Cs4STe [No. 166] by B3PW91 → calculated band-gap energy 3.06 eV
SnAg2Zr [No. 225] by HSE06 hybrid DFT → calculated band-gap energy 0.00 eV
La2AsSe [No. 141] by r2SCAN+SOC → calculated band-gap energy 0.00 eV
WAl3 [I4/mmm] by HSE06 hybrid DFT → calculated band-gap energy 0.00 eV
HgTl, (110) film, about 11 Å thick, with Zn for the outermost Hg by DFT (PBEsol) → calculated band-gap energy 0.00 eV
Ni2PdP [No. 63] by r2SCAN meta-GGA → calculated band-gap energy 0.00 eV
pyrite-type RuSe2 by HSE06@PBE → calculated band-gap energy 1.17 eV; vs experiment: band gap 0.9 eV
Al2Ga2NP3 [No. 8] by HISS → calculated band-gap energy 1.43 eV
BaMgAl2Si [Imm2] by HSE06 hybrid DFT → calculated band-gap energy 0.00 eV
PdY5Te4, (110)-oriented film, ca. 13 Å thick, in the ordered crystal's own setting, outermost Te sites occupied by S by HSE06 hybrid DFT → calculated band-gap energy 0.00 eV
GeTe [No. 156], freestanding sheet, 1 ML by r2SCAN+rVV10 → calculated band-gap energy 2.05 eV; vs experiment: bulk GeTe (R3m): optical gap 0.8 eV (crystalline, approximate absorption edge, probably Burstein-shifted above the true gap)
Cu5Co3 [No. 166] by DFT (PBEsol) → calculated band-gap energy 0.00 eV
GaAl3NPAs2 [No. 8] by r2SCAN meta-GGA → calculated band-gap energy 0.99 eV
IrCs3H6(110) [No. 225], 6.3 Å thin film by DFT-LDA → calculated band-gap energy 1.53 eV
SnNa4Se4 [No. 114] by WC → calculated band-gap energy 1.46 eV; vs experiment: SnNa4Se4 (tetragonal): band gap 2.17 eV (single crystal)
InAl3P3As [Cm] by GW (G0W0@r2SCAN) → calculated band-gap energy 2.16 eV